Calculated properties

| formula | symmetry | case | theory | remark | result |
|---|---|---|---|---|---|
| IrCo7 | R-3m, #166 | - | DFT (PBEsol) | - | elastic tensor component C13 125.0 GPa; elastic tensor component C33 447.7 GPa; elastic tensor component C44 105.1 GPa; largest atomic spin magnetic moment 1.714 Bohr magnetons; Poisson's ratio (Voigt–Reuss–Hill average) 0.283; polycrystalline longitudinal sound velocity 5.999 km s⁻¹ |
| ScPt6Al | P4/mmm | Ag substituting for Pt (next to 4 Al and 8 Pt), 1 in 24 | WC | - | electronic density of states near the Fermi level (within about 0.4 eV) 0.537 states/eV per atom |
| Mg2HfZn3 | - | (101)-oriented slab, approximately 12 Å thick, {310} in cubic notation | optB88-vdW | - | electronic density of states near the Fermi level (within about 0.2 eV) 0.508 states/eV per atom |
| Ta3V3SiGe2 | P-62m, #189 | - | mBEEF | - | ΔHf -0.47 eV per atom |
| CaGa2O4 (calcium gallate) | Fd-3m, #227 | neutral missing Ca atom, supercell size: 28 atoms | DFT (PBEsol) | - | total spin magnetic moment of the cell 2 Bohr magnetons; largest atomic spin magnetic moment 0.437 Bohr magnetons |
| Ti5Co2 | C2/c, #15 | neutral antisite Co on the Ti sublattice (13-fold site), supercell size: 28 atoms | DFT (r2SCAN) | doubtful: the average over energy may be far from the value at the Fermi level itself, and can even change the other way | electronic density of states near the Fermi level (within about 0.4 eV) 0.896 states/eV per atom |
| Rb2LiCdF6 | Fm-3m | Na substituting for Li, 1 in 4 | MACE-MPA-0 (machine-learned potential) | - | ΔE_sub 0.26 eV |
| AgTeI | C2/m, #12 | - | PET-OMat-S (machine-learned potential) | without LO-TO splitting | maximum zone-center phonon frequency (no LO-TO splitting) 158 cm⁻¹ |
| W3VS4Se4 | Cm, #8 | - | rVV10 | - | electronic density of states near the Fermi level (within about 0.4 eV) 0.343 states/eV per atom |
| La2IrAg | R-3m, #166 | (11-20) facet, 4.2 Å slab | DFT (r2SCAN) | - | electronic density of states near the Fermi level (within about 0.2 eV) 0.665 states/eV per atom |
| KLaGeS4 | P21 | neutral S interstitial, 28-atom cell, from the pure elements | DFT (PBEsol) | - | energy of formation 0.59 eV |
| Li4CuBr5 | R3m, #160 | Se on the Br site (site 3 of 5), site fraction 1/15 | MACE-MPA-0+D3(BJ) (machine-learned potential) | - | ΔE_sub 0.94 eV |
| FeIrCo4 | Pmmm, #47 | (110) facet, 8.2 Å slab | DFT (PBEsol) | not the ground state | mean nearest-neighbour distance 2.439 Å; slab thickness between the outermost nuclei 6.259 Å; shortest interatomic distance 2.403 Å |
| Hf4ZrTiN6 | P3 | - | MGGAC | - | electronic density of states near the Fermi level (within about 0.4 eV) 0.271 states/eV per atom |
| TiNiAl2 | Cmcm, #63 | (001) facet, 6.2 Å slab | DFT (PBEsol) | - | workfunction 3.98 eV |
| Sc2VAsO8 | I-4m2, #119 | - | LDA+U | - | directional harmonic mean hole mass ⟨1/mh*⟩⁻¹ 3.442 m_e |
| InGa4NAs4 | R3m, #160 | (11-20) facet, 3.9 Å slab | DFT (PBEsol) | - | valence band maximum below the vacuum level 5.36 eV |
| Pb3CdSn3Te7 | P1 | neutral Pb vacancy (site 2 of 3), 28-atom cell, from the pure elements | DFT (r2SCAN) | - | energy of formation 1.35 eV |
| Mg2Ga | P31c | In substituting for Ga (site 1 of 2), 1 in 18 | PET-OMat-S (machine-learned potential) | doubtful | ΔE_sub 0.29 eV |
| Ni6SiS2 | I4mm, #107 | (100) facet, 3.5 Å slab | HISS | doubtful: it includes the strain energy of another functional's geometry | surface energy γ 1.17 J/m² |
| In8P4As3Sb | Cm | Hg substituting for In (site 7 of 8), 1 in 16 | DFT (r2SCAN) | - | ΔE_sub 1.27 eV |
| CsNaMgO2 | C2/c, #15 | - | DFT (LDA) | - | average volume per atom 15.9 Å3/atom |
| Cd2ZnS3 | Pmn21 | neutral Cd vacancy (site 2 of 2), 24-atom cell | DFT (r2SCAN) | doubtful: the moment doesn't fit the electron count, so bands are partly filled on this k-mesh | calculated largest eigenvalue gap in the neighborhood of the Fermi level 1.587 eV; calculated HOMO-LUMO energy gap ΔEHL 0.000 eV |
| WAl | - | (001) film, about 11 Å thick | DFT (r2SCAN) | - | electronic density of states near the Fermi level (within about 0.2 eV) 0.539 states/eV per atom |
| ZrRuAl | P-62m | - | DFT (PBEsol) | - | ΔHf -0.61 eV per atom |
| Ga4N3P | R3m, #160 | (11-20) facet, 8.3 Å slab | DFT (r2SCAN) | - | calculated direct gap Eg,dir 0.755 eV |
| InGaSTe | P-6m2, #187 | neutral antisite Te on the S sublattice, supercell size: 32 atoms | HSE06+D3(BJ) | - | calculated largest eigenvalue gap in the neighborhood of the Fermi level 0.262 eV; calculated HOMO-LUMO energy gap ΔEHL 0.262 eV |
| Pd7Au | Fm-3m, #225 | Pt on the Pd site (next to 2 Au and 10 Pd), site fraction 1/28 | DFT (LDA) | - | electronic density of states near the Fermi level (within about 0.4 eV) 1.570 states/eV per atom |
| InP (indium(III) phosphide) | P6_3/mmc, #194 | - | DFT (PBEsol) | - | electronic density of states near the Fermi level (within about 0.4 eV) 0.350 states/eV per atom |
| Nb4B2SnAs | P-6m2, #187 | - | DFT (r2SCAN) | - | electronic density of states near the Fermi level (within about 0.2 eV) 0.380 states/eV per atom |
| VMoAs4 | Cm | Sn substituting for As (next to 3 As, 2 Mo and 1 V), 1 in 24 | optPBE-vdW | - | ΔE_sub 0.66 eV |
| MgPt8 | I4/mmm, #139 | (110) facet, 5.9 Å slab | DFT (r2SCAN) | - | surface energy γ 2.01 J/m² |